At the HSE06 level, W2Si (I4/mcm) shows a density of states within about 0.4 eV of the Fermi level of 0.464 states/eV per atom.
At the optB88-vdW level, a Cu_Mg^{×} center (13-fold site) in Mg4IrCu (P4/mmm) (24-atom cell, from the pure elements) (remark: doubtful: it includes the strain energy of another functional's geometry) shows a formation energy of 0.60 eV.
According to r²SCAN, the (010) surface of V2CuGa (P21/m) (4.7 Å film) has a mean distance to the nearest neighbour of 2.463 Å, a distance between the film's outermost nuclei of 3.303 Å and a shortest distance between two atoms of 2.409 Å.
According to PBEsol, a Ge_C center (site 1 of 2) in Si6C (R3m) (1 in 8) has a density of states within about 0.4 eV of the Fermi level of 0.100 states/eV per atom.
At the PET-MAD-S 1.6 (machine-learned potential) level, ordered HgS0.4Se0.4Te0.2 (I-4m2) (remark: without LO-TO splitting) shows a highest zone-center phonon frequency of 236 cm⁻¹.
According to MS0, a Fe_Ru center in Ti3MoRu2 (P4/mmm) (1 in 8) (remark: doubtful: it includes the strain energy of another functional's geometry) has a substitution energy of 0.95 eV.
According to TM, a (001) film of Hf2CoNi6 (about 12 Å thick (on the ordered crystal's own axes), with Pd for the outermost Ni) (remark: doubtful) has a work function of 4.86 eV.
At the r2SCAN+SOC level, Ag8Sn3 (C2/m) shows a volume of 19.1 Å³ per atom.
At the HSE12s level, the (100) face of LuFe2Si2 (I4/mmm) (5.8 Å film) shows a density of states within about 0.2 eV of the Fermi level of 0.303 states/eV per atom, a spin polarisation near the Fermi level of 9.68 % and a largest spin moment on one atom of 3.023 μB.
According to PBEsol, a Pd_Pt center (next to 12 Pt) in MgPt7 (Fm-3m) (1 in 28) has a substitution energy of 0.05 eV.
At the PET-OMat-S (machine-learned potential) level, Pb4CdS5 (I4) shows a lowest optical phonon at the zone centre (negative if imaginary) of 39.34 cm⁻¹.
According to r2SCAN+rVV10, V2Ni8AlGa (P-1) has a volume of 11.1 Å³ per atom.
According to HSE06, a Si_In center (6-fold site) in CaMnIn4Se8 (R3m) (1 in 8) (remark: doubtful: it includes the strain energy of another functional's geometry) has a substitution energy of 1.61 eV.
According to r²SCAN, Sr3Pd7In2 (C2/m) has a lattice constant a of 9.950 Å, a lattice constant b of 5.745 Å and a lattice constant c of 9.318 Å.
According to r²SCAN, a Te_Bi^{×} center (next to 2 Se and 4 Te) in a sheet of Bi2Sb4SeTe8 (30-atom cell) (remark: doubtful) has a work function of 4.78 eV.
According to PBEsol, a Bi_Se center in ordered Sc2Se0.5Te2.5 (C2/m) (1 in 4) (remark: doubtful: it relaxed to a cell whose proportions differ from the given one's by over 8%) has a density of states within about 0.4 eV of the Fermi level of 0.272 states/eV per atom.
At the PBEsol level, Cs2CdGeO4 (I-4) shows a formation energy of -1.59 eV per atom.
At the BEEF-vdW level, a (010) slab of La3Bi7 (about 13 Å thick, with Sn for the outermost Bi) (remark: doubtful) shows a density of states within about 0.2 eV of the Fermi level of 0.728 states/eV per atom.
At the r²SCAN level, a Pd_i^{×} center in LaY2Pd9 (P4/mmm) (24-atom cell, from the pure elements) shows a formation energy of 1.52 eV.
According to LDA, Cr8N (P4_2/mnm) (remark: doubtful: the cells may be in different spin or electronic states, so their differences needn't come from the stated change) has a density of states within about 0.4 eV of the Fermi level of 1.011 states/eV per atom.
According to PBEsol+DMFT, CrGeO4 (I4_1md) has a largest lasting moment of a d shell in the paramagnet of 1.995 μB and a largest instantaneous moment of a d shell of 2.360 μB.
According to AM05, V7Mo2 (C2/m) has a density of states within about 0.2 eV of the Fermi level of 1.346 states/eV per atom.
According to PBEsol, Zn3SeTe2 (P6_3mc) (remark: doubtful) has a static dielectric constant of 11.2.
According to rVV10, a Mo_V^{×} center (next to 2 S and 4 Se) in MoVS3Se (Pmm2) (24-atom cell, from the pure elements) has a formation energy of -0.03 eV.